Simulation summary

At the DFT (r2SCAN) level, Ta2Cu [I4/mmm] shows an average Ta Bader charge of 0.36 e and an average Cu Bader charge of -0.72 e.
According to DFT (r2SCAN), Y2Pt2Cu intermetallic [Immm, no. 71] has a CIELAB lightness L* of 74, an a* (CIELAB colour) of 6, a b* coordinate in CIELAB colour space of 1 and a C*_ab of 6.
At the r2SCAN+rVV10 level, C8H12N2O3 [P-1, no. 2] shows a C45 of -3.0 GPa, a C46 of -2.3 GPa and a C56 of 1.0 GPa.
At the r2SCAN+rVV10 level, K2BaCeS4 (potassium barium cerium sulfide) [Imma, no. 74] shows a V_zz at the Ba nucleus of -10.2 ×10²¹ V/m², an asymmetry parameter of the electric field gradient at Ba of 0.76, a Ba quadrupolar coupling magnitude of 58.2 MHz, a highest Ba NQR frequency of 31.8 MHz, a V_zz at the Ce nucleus of 10.4 ×10²¹ V/m² and an asymmetry parameter of the electric field gradient at Ce of 0.93.
At the r2SCAN+rVV10 level, InTeF [P2_1/m, no. 11] shows a m*_DOS,h of 0.93 mₑ, an effective DOS N_v (T = 300 K) of 2.2e+19 per cm³ and an energy offset between the first and second valence bands of 0.75 eV.
According to DFT (r2SCAN), Al5Si (aluminum silicide) [Cmmm, no. 65] (remark: metallic, and in good metals electrons carry most of the heat) has an electronic thermal conductivity LσT at 300 K (Wiedemann–Franz) of 150 W m-1 K-1, a B/G of 2.91, a longitudinal wave speed c_L of 6.78 km s⁻¹, a transverse sound velocity of 3.29 km s⁻¹, an average sound velocity of 3.70 km s⁻¹, a Θ_D of 442 K and a lower limit of lattice thermal conductivity of 1.2 W m-1 K-1.
At the DFT (r2SCAN) level, Ba2Cu2F7 [P-1] shows a C24 of -11.1 GPa, a C25 of 5.3 GPa, a C26 of -13.4 GPa, a C34 of -13.8 GPa, a C35 of -0.7 GPa and a C36 of -5.9 GPa.
According to DFT (r2SCAN), SrScO(AsO4) [C2/c, no. 15] has a C46 of 21.6 GPa.